{"formula": "hexagonal GeO₂", "case": "Mg on the Ge site, charge +2, spin 2, about C1 symmetry, nucleus: Ge with 4 O at 1.74 to 1.80 Å, 1.8 Å from the atom with the most spin", "xc": "r2SCAN on HSE06 geometries", "remark": "a lower, rearranged state exists; the ground state is unsure", "CQ(⁷³Ge) [MHz]": -15.6, "N↑ − N↓ in the atom's Voronoi cell [electrons]": -0.010}